First-principles data

1. MgZnSe2 (No. 160), at 4.5 GPa: DFT (PBEsol) softest optical mode frequency at q = 0 (negative if unstable) 41.56 1/cm, ε∞ (isotropic average) 5.947